First-principles data

Zr$_3$MoRu$_2$Si$_3$ (Amm2) by DFT-r2SCAN => longest distance from Si to its first shell of neighbours 2.824 Å
GeSiC (Ima2), at a pressure of 3 GPa by DFT-r2SCAN => longest distance from Si to its first shell of neighbours 1.911 Å, change in volume -2.722 %
ordered Hf$_{0.5}$Zr$_{1.5}$MoSi$_2$ (Amm2), -2% equibiaxial strain in (001) by DFT-r2SCAN => longest distance from Si to its first shell of neighbours 2.773 Å, strain normal to the (001) plane 1.332 %
X2-Y$_2$SiO$_5$, +0.5% equibiaxial strain in (010) by DFT-r2SCAN => longest distance from Si to its first shell of neighbours 1.647 Å, strain normal to the (010) plane -0.221 %
orthorhombic BeSiN$_2$, +0.75% equibiaxial strain in (001) by DFT-HSE06 => longest distance from Si to its first shell of neighbours 1.748 Å, strain normal to the (001) plane -0.229 %
Ge3SiC2 (Cm), at 7.5 GPa by DFT-r2SCAN => longest distance from Si to its first shell of neighbours 1.888 Å, change in volume -5.116 %
SiO2 (P1) by DFT-HSE06 => longest distance from Si to its first shell of neighbours 1.635 Å
PbSi$_6$CGe$_6$ (Cm), -1% equibiaxial strain in (001) by DFT-r2SCAN => longest distance from Si to its first shell of neighbours 2.440 Å, strain normal to the (001) plane 0.431 %
Ge3Sn3Si2 (Cm), +1% biaxial strain in the (001) plane by DFT-HSE06 => longest distance from Si to its first shell of neighbours 2.635 Å, strain normal to the (001) plane -0.782 %
ordered RuNi$_3$Si$_{1.5}$Ge$_{0.5}$ (Pm), -1% equibiaxial strain in (100) by DFT-r2SCAN => longest distance from Si to its first shell of neighbours 2.550 Å, strain normal to the (100) plane 1.279 %
Ni5Si (Cmmm), +0.8% biaxial strain in the (001) plane by DFT-PBEsol => longest distance from Si to its first shell of neighbours 2.466 Å, strain normal to the (001) plane -1.040 %
Fe2Co4Si3Ge (Pmm2) by DFT-PBEsol => longest distance from Si to its first shell of neighbours 2.551 Å
TaTi$_3$C$_2$Si$_2$ (Pmm2) by DFT-r2SCAN => longest distance from Si to its first shell of neighbours 3.053 Å
Zr$_2$WRu$_3$Si$_3$ (Amm2), -3% equibiaxial strain in (001) by DFT-r2SCAN => longest distance from Si to its first shell of neighbours 2.753 Å, strain normal to the (001) plane 2.744 %
RuCoNiSi6 (Imm2) by DFT-r2SCAN => longest distance from Si to its first shell of neighbours 2.906 Å
ordered Ag$_2$Sn$_{0.5}$Si$_{0.5}$STe$_2$ (Cm), +1.2% [010] uniaxial strain by DFT-HSE06 => longest distance from Si to its first shell of neighbours 2.484 Å, mean transverse strain -0.416 %